First-principles data

Ru on W's site in amorphous W39Si23N38, mean over sites by r2SCAN (remark: not checked against measurements; a learned potential made the glass) → E_sub (vs. bulk Ru and bulk W) -0.24 eV
one Mg-for-Si substitution 5.1 Å deep in PtSi(011) with Si termination, axes b < a < c by RPBE on rescaled rev-vdW-DF2 geometries (remark: the same calculation in rev-vdW-DF2 missed its lab check on pure metals) → substitutional energy of Mg at the Si site (μ_Mg and μ_Si from the pure solids) -0.42 eV
Mo at an Ti site in a-Ru50Ti50, mean over sites by PBEsol on r2SCAN geometries (remark: not checked against measurements; a learned potential made the glass; only 1 site gave a value) → E_sub (vs. bulk Mo and bulk Ti) 1.05 eV
Mg in place of one Sc atom 2.6 Å below the Al/Sc-terminated Al3Sc(111) surface by rev-vdW-DF2 (remark: this method missed its lab check on pure metals) → substitutional energy of Mg at the Sc site (μ_Mg and μ_Sc from the pure solids) 1.77 eV, E_seg (vs. equivalent site 4.9 Å deep, negative when this site is preferred) -0.39 eV
Cu-substituted Nb(110) (one host atom replaced in the top layer) by BEEF-vdW on rescaled rev-vdW-DF2 geometries (remark: the same calculation in rev-vdW-DF2 missed its lab check on pure metals) → substitutional energy of Cu at the Nb site (μ_Cu and μ_Nb from the pure solids) -0.04 eV, E_seg (vs. equivalent site 4.6 Å deep, negative when this site is preferred) -0.47 eV
substitutional O at a site 0.7 Å below the Ru(10-10) surface, O relaxes off the site by BEEF-vdW on rescaled rev-vdW-DF2 geometries (remark: the same calculation in rev-vdW-DF2 missed its lab check on pure metals; metastable, as the impurity lies lower away from the site) → E_sub (O from H2O(g) − H2(g), Ru to Ru(s)) 1.24 eV, E_seg (vs. equivalent site 4.6 Å deep, negative when this site is preferred) -2.56 eV
Br in place of one Si atom in the top plane of the Si-terminated hexagonal MoSi2(10-11) surface, Br relaxes off the site by rev-vdW-DF2 (remark: this method missed its lab check on pure metals) → substitution energy of Br for Si (Br referenced to gas-phase HBr minus ½ H2, Si to solid Si) -0.50 eV, E_seg (vs. equivalent site 4.5 Å deep, negative when this site is preferred) -4.55 eV
substitutional Sb at a top-layer Si site of the Si-terminated CoSi2(111) surface by BEEF-vdW on rescaled rev-vdW-DF2 geometries (remark: the same calculation in rev-vdW-DF2 missed its lab check on pure metals; the thin clean slab is slightly more stable with its upper planes slid) → E_form(Sb_Si) with respect to SbH3(g) − 3/2 H2(g) and solid Si -1.87 eV, E_seg (vs. equivalent site 6.1 Å deep, negative when this site is preferred) -2.26 eV
Si_Ir in IrAl(110) (Al/Ir-terminated, site depth 2.3 Å) by r2SCAN+rVV10 on rescaled rev-vdW-DF2 geometries (remark: the same calculation in rev-vdW-DF2 missed its lab check on pure metals; metastable, as a structure with a displaced host atom lies lower) → substitutional energy of Si at the Ir site (μ_Si and μ_Ir from the pure solids) 2.26 eV, E_seg (vs. equivalent site 4.4 Å deep, negative when this site is preferred) -1.04 eV
Si-terminated Mo3Si(110) with one Mo atom 4.1 Å below the surface replaced by Pt by BEEF-vdW on rescaled rev-vdW-DF2 geometries (remark: the same calculation in rev-vdW-DF2 missed its lab check on pure metals) → substitutional energy of Pt at the Mo site (μ_Pt and μ_Mo from the pure solids) 1.14 eV
substitutional F at a lattice site 4.0 Å below the ferromagnetic Ni(111) surface by r2SCAN+rVV10 on rescaled rev-vdW-DF2 geometries (remark: the same calculation in rev-vdW-DF2 missed its lab check on pure metals) → energy to replace nickel with fluorine, using ferromagnetic solid nickel and gas-phase HF minus ½ H2 as reservoirs 3.05 eV
In in place of one Ir atom in the top plane of the Ir(100) surface by rev-vdW-DF2 (remark: this method missed its lab check on pure metals; the real surface reconstructs, unlike this one) → E_form(In_Ir) with respect to InH3(g) − 3/2 H2(g) and solid Ir -3.69 eV, E_seg (vs. equivalent site 3.8 Å deep, negative when this site is preferred) -2.26 eV
single Al_Mo defect on a site 0.7 Å under the stepped (321) surface of Mo by BEEF-vdW on rescaled rev-vdW-DF2 geometries (remark: the same calculation in rev-vdW-DF2 missed its lab check on pure metals) → substitutional energy of Al at the Mo site (μ_Al and μ_Mo from the pure solids) -1.25 eV, E_seg (vs. equivalent site 4.0 Å deep, negative when this site is preferred) -0.72 eV
Al substituting for one Si atom in the top layer of the Co/Si-terminated CoSi(100) surface by rev-vdW-DF2 (remark: this method missed its lab check on pure metals; the clean slab may be magnetic) → substitutional energy of Al at the Si site (μ_Al and μ_Si from the pure solids) 0.16 eV
Li on Ta's site in amorphous Ta2N, mean over sites by r2SCAN (remark: not checked against measurements; a learned potential made the glass) → E_sub (vs. bulk Li and bulk Ta) 0.41 eV
substitutional P at a site 1.2 Å below the Cu(110) surface, P relaxes off the site by r2SCAN+rVV10 on rescaled rev-vdW-DF2 geometries (remark: the same calculation in rev-vdW-DF2 missed its lab check on pure metals) → E_form(P_Cu) with respect to PH3(g) − 3/2 H2(g) and solid Cu -0.60 eV, E_seg (vs. equivalent site 3.7 Å deep, negative when this site is preferred) -0.60 eV
one Ru-for-Al substitution 5.4 Å deep in Al3Ti(110) with Al termination by r2SCAN+rVV10 on rescaled rev-vdW-DF2 geometries (remark: the same calculation in rev-vdW-DF2 missed its lab check on pure metals) → substitutional energy of Ru at the Al site (μ_Ru and μ_Al from the pure solids) 0.33 eV
B in place of one Ti atom 4.2 Å below the Si-terminated C49-TiSi2(021) surface, axes a < c < b, B relaxes off the site by RPBE on rescaled rev-vdW-DF2 geometries (remark: the same calculation in rev-vdW-DF2 missed its lab check on pure metals; the real surface would probably be partly covered by its own adatoms; metastable, as a structure with a displaced host atom lies lower) → E_form(B_Ti) with respect to BH3(g) − 3/2 H2(g) and solid Ti 3.46 eV
substitutional Mg at a site 4.6 Å below the Pt(111) surface by rev-vdW-DF2 (remark: this method missed its lab check on pure metals) → substitutional energy of Mg at the Pt site (μ_Mg and μ_Pt from the pure solids) -2.49 eV
Si-substituted Rh(111) (one host atom replaced in the top layer) by BEEF-vdW on rescaled rev-vdW-DF2 geometries (remark: the same calculation in rev-vdW-DF2 missed its lab check on pure metals) → substitutional energy of Si at the Rh site (μ_Si and μ_Rh from the pure solids) -1.71 eV, E_seg (vs. equivalent site 4.3 Å deep, negative when this site is preferred) -0.55 eV
Si in place of one Ta atom 3.3 Å below the N-terminated ε-TaN(10-11) surface by RPBE on rescaled rev-vdW-DF2 geometries (remark: the same calculation in rev-vdW-DF2 missed its lab check on pure metals) → substitutional energy of Si at the Ta site (μ_Si and μ_Ta from the pure solids) 2.57 eV
Al-terminated θ-CuAl2(001) surface with one Al atom at 2.3 Å depth replaced by Pt by rev-vdW-DF2 (remark: this method missed its lab check on pure metals) → substitutional energy of Pt at the Al site (μ_Pt and μ_Al from the pure solids) -1.10 eV, E_seg (vs. equivalent site 4.7 Å deep, negative when this site is preferred) -0.09 eV
Si-terminated TaSi2(10-12) with one Ta atom 3.3 Å below the surface replaced by B, B relaxes off the site by RPBE on rescaled rev-vdW-DF2 geometries (remark: the same calculation in rev-vdW-DF2 missed its lab check on pure metals; metastable, as the impurity lies lower away from the site) → E_form(B_Ta) with respect to BH3(g) − 3/2 H2(g) and solid Ta 2.91 eV
Ni/Si-terminated NiSi(111) with one Ni atom 4.0 Å below the surface replaced by Si, axes b < a < c by rev-vdW-DF2 (remark: this method missed its lab check on pure metals) → Si-on-Ni substitutional formation energy E_form with chemical potentials from the elemental solids (Ni ferromagnetic) 2.39 eV